Computed values

quartz (SiO$_{2}$) (#154), ($\mathrm{v_{O}}$ + $\mathrm{Sn_{Si}}$) complex, charge +1, spin 1/2, about C1 symmetry, nucleus: Sn with 3 O at 1.93 to 1.95 Å, part of the defect and with the most spin / DFT-HSE06 (remark: this charge is never the stable one; the isotropic part lacks core polarization) / Fermi contact term of the ¹¹⁹Sn hyperfine interaction -13109 MHz / axial component b of the tin-119 hyperfine tensor (A∥ = A$_{iso}$ + 2b) -359 MHz
Al(CH$_{3}$)F* fragmentation step giving AlF* + CH$_{3}$* on a NiAl(110) slab with an Al/Ni mixed termination / r2SCAN+rVV10//rev-vdW-DF2 (remark: this method puts whole depositions too far uphill) / reaction energy with each species adsorbed separately 0.66 eV
transition structure for W(SiH$_{2}$ClO)ClF$_{4}$ formation by gas-phase addition of SiH$_{2}$Cl$_{2}$ to WOF$_{4}$, on the S = 0 spin surface / ωB97X-D3(BJ) / magnitude of the imaginary vibrational frequency 178 cm^-1 / Hirshfeld group charge Q of the atoms originating from the first reactant -0.04 e
Cu$_{2}$O(100) with 5.6 bridging OH per 100 Å² (model for the native oxide on copper), reaction O-H* + Hf(NMe2)4 → O-Hf(NMe2)3* + HNMe2 (Hf(NMe2)4 = tetrakis(dimethylamido)hafnium) at a full inhibitor layer of bis(dimethylamino)dimethylsilane (bound by SiMe2(NMe2)2 + H* → SiC4H12N* + C2H7N; 1.4 per nm²), cell footprint 1.43 nm² / optB88-vdW//r2SCAN+rVV10 (remark: not checked against measurements; an unconfirmed saddle) / E$_{TS}$ − E(separated reactants) -0.55 eV / transition-state energy relative to the adsorbed state 0.58 eV
gas-phase dissociative ionization e⁻ + PEt → P + C2H5⁺ + 2 e⁻ / CCSD(T)//ωB97X-D3(BJ) (remark: not checked against measurements) / reaction threshold energy from thermochemistry at 0 K 10.60 eV
InGaZnO4 (P2/m), Co on Ga's site, Ga and Zn ordered in rows, charge +1, spin 3/2, about Cs symmetry / PBEsol on HSE06 geometries (remark: the ground state is unsure) / combined contribution of all cobalt atoms to the net spin magnetisation 2.04 electrons / combined contribution of all gallium atoms to the net spin magnetisation 0.01 electrons / combined contribution of all indium atoms to the net spin magnetisation 0.00 electrons / combined contribution of all oxygen atoms to the net spin magnetisation 0.86 electrons / combined contribution of all zinc atoms to the net spin magnetisation 0.08 electrons
acid hydrolysis of the Si–N bond in the silicon nitride cluster model Si(NH$_{2}$)$_{3}$-N(SiH$_{3}$)$_{2}$ by H$_{3}$O⁺ in aqueous solution, with 3 extra explicit water molecules and 1 M etchant, via an associative route / DLPNO-CCSD(T)/CBS//B3LYP-D4 plus ωB97M-V/SMD solvation (remark: this method missed its lab check; the change with temperature is unreliable; probably overstates the barrier, as another protonated group would leave first; ωB97M-V's Si-N barriers are far below those from measured etch rates) / log10 of the per-bond transition state theory rate in s⁻¹ at 80 °C in 1 M etchant -0.1 / log10 of the per-bond transition state theory rate in s⁻¹ at 160 °C in 1 M etchant 2.0
disordered RuO$_{2}$ adlayer on Ru(0001) with surface OH coverage of 3.8 per nm² (model of native RuOx on Ru), MoCl5 adsorbed on a full inhibitor layer of acetic acid (bound by AcOH + OH* → C2H3O2* + H2O; 3.8 per nm²), cell footprint 1.57 nm² / optB88-vdW//r2SCAN+rVV10 (remark: not checked against measurements; its electronic state is in doubt; one patch of a glass that a learned potential made) / molecular adsorption energy (negative if bound) -1.37 eV
N occupying the oxygen site in amorphous 1:1:4 In-Ga-Zn oxide, O site with d(O–Ga) = 1.82 Å and d(O–Zn) = 1.89, 1.92 Å in the defect-free cell / DFT-HSE06 (remark: a learned potential made the glass; not checked against measurements, and a related check on crystals missed; the RPA puts such levels lower in energy; one site in one model) / (1-/1+) charge transition level below the CBM 0.80 eV
additional Co atom in F-doped silica glass (SiOF) with 7% F, q = 0, average of the lowest-energy sites of the cells / HSE06 on r2SCAN geometries (remark: not checked against measurements; the glass is a bond-switching model) / solution energy relative to a free cobalt atom -0.27 eV
HfSi (Pnma), 0.2 at.% excess Si / PBEsol + transition-state theory with r2SCAN vibrations (remark: the same calculation in r2SCAN missed its lab check on diffusion in compounds; a lower path may exist) / activation energy for net-transport (not tracer) diffusion of Hf along the b axis at 300 °C 3.50 eV / log₁₀(D$_{b}$ / cm² s⁻¹) for net Hf transport at 100 °C (non-tracer) -52.7 / log₁₀(D$_{b}$ / cm² s⁻¹) for net Hf transport at 300 °C (non-tracer) -36.3 / log₁₀(D$_{b}$ / cm² s⁻¹) for net Hf transport at 400 °C (non-tracer) -31.7
rhombohedral MoS$_{2}$, $\mathrm{As_{S}}$ center, site 3a, first shell 3 × Mo at 2.40 Å on average, μ$_{i}$ = μ$_{i}$(elemental) / DFT-HSE06 (remark: not checked against measurements) / defect formation enthalpy with the Fermi energy at midgap 1.25 eV / favoured charge state with the Fermi energy at the middle of the band gap -1 e / formation energy in the -1 charge state with the Fermi level at the valence band maximum 1.91 eV